DFT results

| Formula | System | Method | Remark | Result |
|---|---|---|---|---|
| Pca2₁ HfO₂ with 3.12% Ba on cation sites, compensated by vacancies on 1.56% of O sites | in-plane cell vectors of the polar phase's (001) plane scaled by -2% biaxial strain, own orientation of lowest energy, one special quasi-random Hf₃₁BaO₆₃ cell | r²SCAN+rVV10 | not checked against measurements | calculated band-gap energy (counting any defect levels) 4.6 eV |
| wurtzite Al0.67Sc0.33N with Zn on 6.25% of the cation sites and compensating vacancies on 2.08% of the N sites | stress-free, one quasi-random Al29Sc16Zn3N47 cell | HSE06 on r²SCAN+rVV10 geometries | this method missed its lab check | calculated band-gap energy (counting any defect levels) 2.5 eV |
| 90° ferroelectric domain wall lying in the (101) plane of Pca2_1 HfO₂ in the head-to-tail configuration | a twin that exchanges a and c, by the operation (c,-b,a) | HSE06 on r²SCAN+rVV10 geometries | not checked against measurements | calculated band-gap energy (of a single domain, on the supercell's k-mesh) 6.1 eV; calculated band-gap energy (with the walls, on the supercell's k-mesh) 5.7 eV; VBM shift relative to a single domain 0.34 eV; ΔE_CBM (vs. single domain) -0.08 eV; size of the potential step across the wall 0.18 eV |
| wurtzite AlN with Mg on 25% of the cation sites and Ti on 25% of the cation sites | stress-free, one quasi-random Al24Mg12Ti12N48 cell | HSE06 hybrid DFT | this method missed its lab check | calculated band-gap energy (counting any defect levels) 2.6 eV |